Computed values

monoclinic Tl$_{3}$DySe$_{3}$ in #11 by r2SCAN -> average volume per atom 32.7 A^3/atom